Calculated properties

| Formula | System | Theory | Remark | Result |
|---|---|---|---|---|
| abstraction reaction SiF4 + SiH3 → SiF3 + SiH3F in the gas phase | - | r2SCAN-D4//ωB97X-D3(BJ) | the same calculation in ωB97M-V missed its lab check on activation energies | 298 K activation enthalpy for the doublet channel measured from the separated-reactant asymptote 104.2 kJ/mol |
| the gas-phase protolysis RuF5 + N2H4 → Ru(NH2NH)F4 + HF | - | r2SCAN-D4//ωB97X-D3(BJ) | the same calculation in ωB97M-V missed its lab check on activation energies | enthalpy of activation at 298 K relative to the separated reactants on the quartet path -66.8 kJ/mol |
| the gas-phase reaction RuHI2 → RuI + HI | - | ωB97M-V//PBE0-D3(BJ) | not checked against measurements; the saddle lies below the separated products; unsure, as CCSD(T) disagrees | single-step barrier height in enthalpy at 298 K 106.4 kJ/mol; Δ‡G (one step, 298 K, 1 bar) 103 kJ/mol; Δ‡G (one step, 500 K, 1 bar) 102 kJ/mol; Δ‡G (one step, 700 K, 1 bar) 101 kJ/mol |
| gas-phase abstraction Pt(acac)2 + OH → Pt(CH3C(O)CHC(CH2)O)(acac) + H2O | acac: acetylacetonate | PW6B95-D3(BJ)//ωB97X-D3(BJ) | the same calculation in ωB97M-V missed its lab check on activation energies | 298 K activation enthalpy for the doublet channel measured from the separated-reactant asymptote -14.0 kJ/mol |